DFT results

Q: What does MACE-MPA-0 (machine-learned potential) give for CoPtNi2 in C2/m?
A: The Hill-averaged shear modulus G_H is 99.04 GPa, the VRH Young's modulus is 257.9 GPa, the Poisson's ratio (Voigt–Reuss–Hill average) is 0.302, the speed of sound (longitudinal, polycrystalline) is 5.282 km/s, the polycrystalline transverse sound velocity is 2.813 km/s and the Debye temperature from elastic constants is 405.2 K.

Q: What does DFT (LDA) give for Sn2Si3 in Cm (-1% biaxial strain in the (001) plane)?
A: The computed band gap is 0.20 eV.

Task: estimate the rev-vdW-DF2 result for SnMoS4 in P-6m2 (-1.2% biaxial strain in the (0001) plane).
Answer: cell length a 3.345 Å, c-axis lattice parameter 12.14 Å, ρ_calc 4.838 g/cm³, mean NN distance 2.499 Å, minimum first-shell distance around Sn 2.544 Å and longest center-to-vertex distance in the Sn coordination polyhedron 2.544 Å

Q: What does LDA (VWN) give for In₂SeTe in #160 (P = 4 GPa) (remark: doubtful: the gap is so narrow that the bands may be crossed or inverted)?
A: The computed minimum vertical band gap is 0.106 eV.